Computed values

a-SiOₓ (x = 1.5, Si44O66 model), reaction Si-Si + H2 → Si-H + H-Si of one molecule with one Si-Si bond, at one 2.41 Å bond picked as typical, with the attacked Si bonded to 4 Si, and the leaving Si to 2 O and 2 Si at angles of 102°, 110° and 118° to the bond, with the molecule beside it, before it reacts; r²SCAN+rVV10 (remark: the glass is a bond-switching model); distance between the attacked and leaving Si atoms 2.40 Å; distance of the molecule's attacking hydrogen atom from the attacked silicon atom 4.23 Å; H(attacking)–H(transferred) distance 0.75 Å; distance of the transferred hydrogen atom from the leaving silicon atom 4.79 Å